DFT results

1. monoclinic HfO<sub>2</sub>, interstitial Ir, total magnetic moment 1 μB for q = +2 and 0 μB for q = +1: DD-r2SCAN (remark: such values missed their lab check) vertical optical emission energy, conduction band to defect, charge +2 before capture 2.72 eV, E<sub>abs</sub> for electron photoemission to the conduction band from q = +1 (vertical) 4.68 eV